First-principles data

N6Nb2TaV3 [Amm2, No. 38]; r²SCAN; volumetric mass density: 8.660 g cm⁻³; average distance from each atom to its closest neighbor: 2.113 Å; unit-cell edge length a: 5.395 Å; length of lattice vector b: 8.640 Å; c: 4.966 Å; mean nearest-neighbour (NN) distance of niobium for a coordination number of 6: 2.166 Å